{"formula": "NbSi", "sg": "Cmcm", "xc": "GGA-PBEsol", "V/N [Å3/atom]": 15.1}
{"formula": "Ga₇N₂P₂As₃", "sg": "R3m", "case": "biaxially strained by -0.75% in the (0001) plane", "xc": "PET-OMat-S (machine-learned potential)", "softest optical mode frequency at q = 0 (negative if unstable) [cm-1]": 36.47}
{"formula": "YZn₂Ga₂", "sg": "I4/mmm", "xc": "HSE06", "elastic modulus C33 [GPa]": 138.8, "elastic modulus C44 [GPa]": 48.44, "Hill-averaged Poisson ratio": 0.250, "longitudinal wave velocity of the polycrystalline aggregate [km s⁻¹]": 4.687, "transverse wave speed cT in a polycrystalline solid [km s⁻¹]": 2.704, "Debye temperature from elastic wave velocities [K]": 339.2}
{"formula": "Pb₃SnTe₄", "sg": "C2/m", "xc": "GAM", "remark": "doubtful", "hole effective mass (harmonic mean over directions) [m₀]": 0.162}
{"formula": "Na₂Ni₂PdSe₄", "sg": "C2/m", "xc": "HSE06", "E_f [eV per atom]": -0.75}
{"formula": "Ba₆ZrTe₃Se₅", "sg": "Fmm2", "xc": "RS-DDH", "theoretical band gap Eg [eV]": 2.67}
{"formula": "Ga5AlP4As2", "sg": "P3m1", "xc": "GGA-PBEsol", "hole effective mass (harmonic mean over directions) [m₀]": 0.197, "Voigt–Reuss–Hill shear modulus [GPa]": 46.50, "modulus of elasticity (Hill average) [GPa]": 115.1, "elastic modulus C11 [GPa]": 139.4, "elastic modulus C12 [GPa]": 42.84}
{"formula": "BrF₅", "sg": "Cmc2₁", "case": "under 4.5 GPa pressure", "xc": "rVV10", "V/N [Å3/atom]": 12.7}
{"formula": "TiMoCu", "sg": "P4/nmm", "xc": "r²SCAN", "remark": "without LO-TO splitting", "highest phonon wavenumber at q = 0 (without LO–TO splitting) [cm-1]": 293}
{"formula": "ScAgCuAl", "sg": "F-43m", "xc": "GGA-PBEsol", "Debye temperature from elastic wave velocities [K]": 324.8}
{"formula": "LaPtSbO6", "sg": "P312", "case": "-0.8% biaxial strain in the (0001) plane", "xc": "r²SCAN", "out-of-plane strain ε⊥ for the (0001) orientation [%]": 0.999}
{"formula": "CdZn2Te3", "sg": "Cc", "case": "-1.5% biaxial strain in the (001) plane", "xc": "GGA-PBEsol", "remark": "doubtful", "average ε∞": 9.046, "mean long-wavelength refractive index": 3.008}
{"formula": "Zn₄SnSiO₈", "sg": "F4̄3m", "xc": "r²SCAN", "V/N [Å3/atom]": 10.6}
{"formula": "Zr₄GeSi", "sg": "I422", "xc": "r²SCAN", "remark": "without LO-TO splitting", "highest phonon wavenumber at q = 0 (without LO–TO splitting) [cm-1]": 322}
{"formula": "Cd2SiO4", "sg": "I-42d", "case": "on the lattice of Zn2SiO4", "xc": "B1WC", "theoretical smallest valence-to-conduction band gap at the same k-point [eV]": 3.205}
{"formula": "Ga₂Al₃P₄As", "sg": "Imm2", "case": "ε_biax = +2.4% in the (010) plane, all other strains zero", "xc": "GFN1-xTB (tight binding)", "strain energy [meV per atom]": 11.79, "avg. in-plane stress (+ = tension) [GPa]": 3.448}
{"formula": "Sc₂In₂Se₅S", "sg": "Cm", "case": "lattice fixed to that of Y₂In₂Se₅S", "xc": "r2SCAN0", "theoretical band gap Eg [eV]": 2.01}
{"formula": "ZrSn₂S₅Se", "sg": "Cm", "xc": "r2SCAN+rVV10", "softest optical mode frequency at q = 0 (negative if unstable) [cm-1]": 37.72}
{"formula": "Mn₃Co₄Ge", "sg": "I4/mmm", "case": "biaxially strained by -0.8% in the (100) plane", "xc": "PET-OMat-S (machine-learned potential)", "remark": "without LO-TO splitting", "highest phonon wavenumber at q = 0 (without LO–TO splitting) [cm-1]": 302}
{"formula": "Sr₄GeS₅", "sg": "I4", "case": "under 4 GPa pressure", "xc": "HSE12s", "theoretical band gap Eg [eV]": 2.77}
{"formula": "RbClF", "sg": "I4/mmm", "xc": "TPSS", "average electron effective mass [m₀]": 1.88}
{"formula": "Lu₄Te₃S₃", "sg": "Pm", "xc": "PBEsol+D3(BJ)", "remark": "doubtful: it includes the strain energy of another functional's geometry", "E_f [eV per atom]": -1.61}
{"formula": "TiTaIn₂", "sg": "P4/mmm", "xc": "BLYP", "remark": "doubtful", "⟨vF⟩ [10⁵ m/s]": 3.678}
{"formula": "MgZnAl", "sg": "Cmcm", "xc": "HSE06", "electronic density of states near the Fermi level (within about 0.2 eV) [states/eV per atom]": 0.293}